DFT results

| Formula | Symmetry | System | Method | Total spin moment ms of the cell [μB] | Highest spin moment of any atom [μB] |
|---|---|---|---|---|---|
| Ga2Se2Te | I41md | Cr substituting for Ga, 1 in 16 | PBEsol | 3 | 2.792 |